Compound	Space group	Method	Remark	Formation energy [eV per atom]
MgTaCo2	P4/mmm	RPA@PBEsol	doubtful: it includes the strain energy of another functional's geometry	-0.07